DFT results

Calculations on a self-trapped electron polaron in Li₂HfF₆ (lithium hexafluorohafnate) (No. 162) with r2SCAN meta-GGA yield a trapping energy of 1.51 eV, a level below conduction band of 3.20 eV, a distortion energy of 1.69 eV and a hopping barrier of 0.50 eV.
Calculations on the (10-11) facet of CuNiSb₂ (No. 164) (Sb-terminated, with Cu beneath) with r2SCAN meta-GGA yield a work function of 4.63 eV.
Calculations on the (010) facet of CoGeS (No. 14) (GeS-terminated, with Co beneath) with r2SCAN meta-GGA yield a work function of 4.76 eV.
Calculations on the (100) facet of ordered Sn₀.₂₅Ge₀.₇₅Te (No. 47) (terminated by a half layer of Ge₂Te₂, with SnGeTe₂ beneath) with r²SCAN+rVV10 yield a surface energy of 0.44 J/m2.
With r2SCAN meta-GGA, we obtain for a germanium–beryllium defect pair (Ge_Si–Be_Si) in 4H-silicon carbide (No. 186) a binding energy (positive if they attract) (Be_Si(0) + Ge_Si(0) → Be_Si–Ge_Si(0)) of 0.02 eV, a binding energy (positive if they attract) (Be_Si(-1) + Ge_Si(0) → Be_Si–Ge_Si(-1)) of 0.00 eV and a binding energy (positive if they attract) (Be_Si(-2) + Ge_Si(0) → Be_Si–Ge_Si(-2)) of -0.02 eV.
With r2SCAN meta-GGA, we obtain for the (10-12) surface of LaScCu2Si2 (P-3m1) (ending in Si over Cu) a work function of 3.60 eV.
With HSE06 hybrid DFT, we obtain for S on Zn's site in Cd2ZnS3 (Imm2) a transition level above valence band (-1/-2) of 1.94 eV and a transition level below conduction band (-1/-2) of 0.42 eV.
Calculations on the (001) surface of Ge5Si11 (P1) (ending in Ge over Si, Ge and Ge, from the bulk band edges) with r2SCAN meta-GGA yield an electron affinity of 4.05 eV.